DFT results

Calculations on yttrium(III) selenide (R-3c, rhombohedral) with HSE06 yield an elastic constant C13 of 47.31 GPa, an elastic constant C33 of 87.43 GPa, an elastic constant C44 of 28.37 GPa, a Poisson's ratio (Hill average) of 0.336, a longitudinal speed of sound in a polycrystal of 4.442 km/s and a transverse speed of sound in a polycrystal of 2.210 km/s.
With PBEsol, we obtain for CdPb3S2Se2 (R3m, rhombohedral) (-1.5% uniaxial strain parallel to [11-20]) a volume of 25.3 Å³ per atom.
Calculations on Pt4Ti3 (I4/mmm, tetragonal) (-0.8% uniaxial strain parallel to [100]) with BEEF-vdW yield a computed band gap of 0.00 eV.
With HISS, we obtain for Cl6STl2 (Immm, orthorhombic) (constrained to the K2SCl6 lattice) a lowest optical phonon at the zone centre (negative if imaginary) of 29.66 cm⁻¹.
With LAK, we obtain for FeMn5 (P-62m, hexagonal) a density of states within about 0.2 eV of the Fermi level of 1.178 states/eV per atom.
Calculations on AlAuHf (F-43m, cubic) with WC yield a computed smallest direct gap of 0.662 eV.
Calculations on MgHg3S2Te2 (Amm2) with r²SCANh yield a volume of 29.6 Å³ per atom.
With MS0, we obtain for Ga2Al2N3P (Cmm2) (+1.5% biaxial strain in the (001) plane) a volume of 13.2 Å³ per atom.
With r²SCAN+D3(BJ), we obtain for zinc silicon nitride (R3m, rhombohedral) (under an applied pressure of 5 GPa) a volume of 10.1 Å³ per atom.
With PBEsol, we obtain for indium phosphate (Cmcm, orthorhombic) (constrained to the BiPO4 lattice) a computed band gap of 0.71 eV. Experiment gives unstrained InPO4 (orthorhombic, Cmcm) a band gap of 4.5 eV.
With HSE06, we obtain for Ge2Rh2Ti (I4/mmm, tetragonal) a computed band gap of 0.00 eV.
With vdW-DF-cx, we obtain for Cl6Cs2IrRb (Fm-3m, cubic) a volume of 30.1 Å³ per atom.
With DD-PBE0, we obtain for double perovskite strontium aluminum niobate (-0.8% uniaxial strain parallel to [110]) a computed smallest direct gap of 5.114 eV.
With r2SCAN, we obtain for AgAlGa4Se8 (P-42m, tetragonal) a formation energy of -0.70 eV per atom.
With HSE06, we obtain for MnNiPtSc (F-43m, cubic) (constrained to the ScMnRhPt lattice) a magnetic moment of 1.45 μB per atom.
Calculations on AlNbTi (P63/mmc, hexagonal) with MACE-MPA-0 (machine-learned potential) yield a shear modulus (Hill average) of 73.84 GPa, a Young's modulus (Hill average) of 192.6 GPa, an elastic constant C11 of 277.0 GPa, an elastic constant C12 of 132.0 GPa, an elastic constant C13 of 87.48 GPa and an elastic constant C33 of 304.3 GPa.
Calculations on nitrogen (C2221, orthorhombic) (under an applied pressure of 1 GPa) with HSE06+D3 (remark: doubtful: two programs disagree under rVV10) yield a lattice constant a of 3.882 Å, a lattice constant c of 6.324 Å, a shortest distance from N to its first shell of neighbours of 1.102 Å, a longest distance from N to its first shell of neighbours of 1.102 Å and a change in volume of -13.96 %.
With r²SCAN+SOC, we obtain for PtTi4 (R-3m, rhombohedral) a density of states within about 0.2 eV of the Fermi level of 1.247 states/eV per atom.
Calculations on 4H-silicon carbide (under an applied pressure of 2.5 GPa) with GFN1-xTB (tight binding) yield a computed smallest direct gap of 3.122 eV. When SiC (3C, F-43m) at ambient pressure is measured, the smallest direct gap is 5.8 eV (X5v-X1c critical point transition, assigned with band calculation, reflectivity).
With PET-OMat-S (machine-learned potential), we obtain for CoCu2In2 (P3m1) a volume of 16.6 Å³ per atom.
Calculations on AlInO6Y2 (P21/c, monoclinic) with PBEsol yield a volume of 11.5 Å³ per atom.
With PBEsol, we obtain for AlInPSb (Pmm2, orthorhombic) (under an applied pressure of 2 GPa) a volume of 26.1 Å³ per atom.
With HSE06+D3, we obtain for Br2FLa (P63/mmc, hexagonal) (+1.5% uniaxial strain parallel to [11-20]) an energy relative to the unstrained cell of 1.252 meV/atom and a uniaxial stress, positive in tension of 0.971 GPa.
With HSE06, we obtain for GeO6SrTe (P312, trigonal) (constrained to the SrSnTeO6 lattice) a computed smallest direct gap of 4.187 eV.
Calculations on GaLaPdY (Amm2, orthorhombic) with optB88-vdW yield a density of states within about 0.2 eV of the Fermi level of 0.865 states/eV per atom and a mean Fermi velocity of 2.756 10⁵ m/s.
Calculations on LiCuInAlTe2S2 (P1) with PET-OMAD-S+D3(BJ) (machine-learned potential) yield a volume of 23.2 Å³ per atom.
With PBEsol, we obtain for N5Ta2VZr2 (P-6m2, hexagonal) a density of states within about 0.2 eV of the Fermi level of 0.399 states/eV per atom, a shear modulus (Hill average) of 188.3 GPa, a Young's modulus (Hill average) of 466.7 GPa, an elastic constant C11 of 537.1 GPa, an elastic constant C12 of 184.4 GPa and an elastic constant C13 of 122.1 GPa.
With r2SCAN, we obtain for BaInMgPt2 (I-4m2, tetragonal) a resistivity times mean free path, ρλ (along c) of 17.58 10⁻¹⁶ Ω m².
With r2SCAN, we obtain for ordered Sr0.5Ca0.5O (I41/amd, tetragonal) (-1.5% uniaxial strain parallel to [110]) an energy relative to the unstrained cell of 1.791 meV/atom and a uniaxial stress, positive in tension of -2.480 GPa.
With r2SCAN, we obtain for Al3CuNiRu (P4mm, tetragonal) a formation energy of -0.58 eV per atom.
With LDA, we obtain for Br2CaClCs (Cmmm, orthorhombic) (remark: doubtful: it includes the strain energy of another functional's geometry) an energy of mixing from CsCaCl3 and CsCaBr3 in the P4/mbm structure of 0.897 meV/atom.
With MACE-MPA-0 (machine-learned potential), we obtain for NaInSTe (Cc) a formation energy of -0.74 eV per atom.